First-principles data

K4BeP2 [R-3m] by r2SCAN+rVV10 → total magnetic moment per atom 0.00 μ_B/atom
AgTaS3 [Cmcm] by r2SCAN meta-GGA → total magnetic moment per atom 0.00 μ_B/atom
Pd4In [I4/m] by r2SCAN meta-GGA → total magnetic moment per atom 0.00 μ_B/atom
LiSiS [P-3m1] by r2SCAN meta-GGA → total magnetic moment per atom 0.00 μ_B/atom
Ni3Ag2Ge [P-3] by r2SCAN+rVV10 (remark: the magnetic order is undecided) → total magnetic moment per atom 0.03 μ_B/atom
NiAuSb2 [Pnnm] by r2SCAN meta-GGA → total magnetic moment per atom 0.00 μ_B/atom
Rb2Ba2Te3 [I213] by r2SCAN meta-GGA → total magnetic moment per atom 0.00 μ_B/atom
ScIrAs [F-43m] by DFT (PBE) → total magnetic moment per atom 0.00 μ_B/atom